At the MACE-MPA-0 (machine-learned potential) level, a neutral vacant Hf site (Va_Hf) (site 1 of 2) in Mo3TiHf2N6 (P1) (36-atom cell, from the pure elements) shows a formation energy E_f of 3.17 eV. According to DFT (r2SCAN), Bi3In4SbO8 (R-3m) has a ρ_calc of 8.379 g/cm3, an avg. NN distance rNN of 2.241 angstrom, a unit-cell edge length a of 6.676 angstrom, a cell length c of 20.58 angstrom, an average distance between Bi and its 2 nearest neighbours of 2.370 angstrom and an average distance between Sb and its 2 nearest neighbours of 2.308 angstrom. According to hybrid DFT (HSE06), TiTaMn (I4mm) has a density of states within about 0.2 eV of the Fermi energy of 0.643 states/eV per atom and an average Fermi velocity of 3.961 10⁵ m/s. At the DFT (r2SCAN) level, the Co3Ru2 (001) surface (Immm) (12.6 Å film) shows a density of states within about 0.2 eV of the Fermi energy of 1.025 states/eV per atom, a spin polarisation near the Fermi level of -37.35 % and a largest local spin magnetic moment μ_spin of 2.058 μB. At the DFT (r2SCAN) level, the (110) surface of Hf5Mn4Ga (P4/mmm) (6.7 Å film) shows an electron work function of 4.34 eV. According to DFT-PBEsol, a neutral Ag-on-Au antisite in AuAg2 (I41/amd) (24-atom cell, Ag-rich) (remark: doubtful: it relaxed to a cell whose proportions differ from the given one's by over 8%) has a formation energy E_f of -0.02 eV. According to PBEsol+DMFT, a Ni atom occupying an Ir lattice site (Ni_Ir) in Ir3Cr (Pm-3m) (16.7% Ni) has a largest long-lived d-shell local moment in the paramagnetic state of 1.243 μB and a largest equal-time local magnetic moment of any d shell of 2.347 μB. According to optB88-vdW, a Cd atom occupying a Cr lattice site (Cd_Cr) in CrNa3H6 (R-3) (1 in 7) (remark: doubtful: the moment doesn't fit the electron count, so bands are partly filled on this k-mesh) has a total spin magnetic moment of the cell of 18.1 μB and a largest local spin magnetic moment μ_spin of 2.896 μB.